Simulation summary

crystal, symmetry, system, theory, remark, result
ordered Ga0.125Al0.875N, Cm, "point defect Sc_{Al}, chemically ordered alloy, 2a site, 4 N neighbors, mean bond length 1.90 Å", r2SCAN with HSE06 band edges, a charge may not be stable, maximum stable charge state 1 e; minimum stable charge state 0.00 e
InAlP2, P-4m2, interstitial N, DD-RSH-CAM, a lower state may be missing; this method missed its lab check, maximum stable charge state 1 e; minimum stable charge state -1 e
CuAu-ordered Ga0.5Al0.5As, P-4m2, "point defect Mn_{Al}, alloy with ordered site occupancies", r2SCAN with HSE06 band edges, this method missed its lab check, maximum stable charge state 1 e; minimum stable charge state -1 e
rutile germanium dioxide, P42/mnm, point defect K_{Ge}, DD-RSH-CAM, a further charge may be stable, maximum stable charge state 3 e; minimum stable charge state -3 e
normal spinel magnesium aluminate, -, point defect Ag_{i}, r2SCAN with HSE06 band edges, a lower state may be missing; a charge may not be stable; the carriers may be the host's own; a further charge may be stable, maximum stable charge state 4 e
sphalerite (zinc sulfide), -, point defect Ga_{Zn}, DD-RSH-CAM, this method missed its lab check, maximum stable charge state 1 e; minimum stable charge state -1 e
ordered AlSb0.5As0.5, P-4m2, "point defect Ar_{i}, alloy with ordered site occupancies", DD-RSH-CAM, the carriers may be the host's own; a charge may not be stable; a lower state may be missing; a further charge may be stable; this method missed its lab check, maximum stable charge state 2 e; minimum stable charge state 0.00 e
anosovite-type tantalum(V) nitride, -, point defect Au_{i}, r2SCAN with HSE06 band edges, a further charge may be stable; a lower state may be missing, maximum stable charge state 3 e; minimum stable charge state 1 e
rhombohedral barium titanate, -, point defect Cd_{Ti}, r2SCAN with HSE06 band edges, a further charge may be stable, maximum stable charge state 0.00 e; minimum stable charge state -2 e
InAl3As4, P-43m, "Cr on In's site, an ordered alloy", HSE, this method missed its lab check, maximum stable charge state 1 e
cadmium telluride, -, point defect Zr_{Cd}, DD-RSH-CAM, a further charge may be stable, maximum stable charge state 2 e; minimum stable charge state 0.00 e
ordered Mg0.75Cd0.25Te, P-43m, "point defect Cu_{i}, alloy with ordered site occupancies", r2SCAN+rVV10 with HSE06 band edges, a lower state may be missing; a further charge may be stable, maximum stable charge state 1 e; minimum stable charge state -1 e
luzonite Ga3AlAs4, P-43m, "Mg on Al's site, an ordered alloy", DD-RSH-CAM, this method missed its lab check, maximum stable charge state 0.00 e; minimum stable charge state -1 e
calcium fluoride, Fm-3m, point defect Ga_{Ca}, HSE, this method missed its lab check, maximum stable charge state 1 e
HfZrO4, P21, "Er on Zr's site, an ordered alloy", r2SCAN with HSE06 band edges, this method missed its lab check, maximum stable charge state 1 e; minimum stable charge state -1 e